Calculated properties

We ran HSE06 on the (211) face of alpha-CsCl (outermost layer a half-occupied layer of CsCl, subsurface CsCl, from the bulk band edges) and found that its conduction band minimum below the vacuum level is -0.06 eV.
We ran r²SCAN on the (001) face of Ba2NbN3 [C2/c] (outermost layer N, subsurface Ba, from the bulk band edges) and found that its conduction band minimum below the vacuum level is 1.66 eV.